Calculated properties

Task: estimate the HSE06 result for an O vacancy near the interface of SiO2 on Si(001) (5.9 Å into the amorphous SiO2 from interface 1, total charge 0, reaction: Si-Si + HF → Si-F + H-Si) (remark: one path at one site in one model; not checked against measurements).
Answer: EIS relative to neutral site + HF(g) 0.91 eV, energy of the transition state with respect to the neutral site plus free HF 1.71 eV and EFS relative to neutral site + HF(g) -0.98 eV

Q: What does r2SCAN give for normal In-O bond near the interface of a-Al2O3 on a-InGaZn4O7 (2.0 Å into the amorphous InGaZn4O7 from interface 2, total charge 0, reaction: among the atoms of In-O + HF, a step that breaks In-O, Zn-F, Zn-O, Zn-O, O-H and Al-O and forms In-F, Zn-O, Zn-O, Zn-F, O-Al, Al-O and O-H) (remark: one path at one site in one model; not checked against measurements)?
A: The EIS relative to neutral site + HF(g) is -0.15 eV and the EFS relative to neutral site + HF(g) is -0.67 eV.

Q: What does r2SCAN give for a regular Hf-O bond near the interface of amorphous HfO2 on amorphous In2O3 (2.0 Å into the amorphous HfO2 from interface 1, total charge 0, reaction: among the atoms of Hf-O + HF, a step that breaks O-H and forms O-H) (remark: one path at one site in one model; not checked against measurements)?
A: The EIS relative to neutral site + HF(g) is -1.07 eV and the EFS relative to neutral site + HF(g) is -0.56 eV.

Task: estimate the HISS result for a regular Si-O bond near the interface of amorphous SiO2 on amorphous InGaZnO4 (0.1 Å into the amorphous InGaZnO4 from interface 2, total charge 0, reaction: Si-O + HF → Si-F + H-O) (remark: one path at one site in one model; may include a change elsewhere in the stack; not checked against measurements).
Answer: EIS relative to neutral site + HF(g) 0.07 eV, energy of the transition state with respect to the neutral site plus free HF 1.48 eV and EFS relative to neutral site + HF(g) 0.34 eV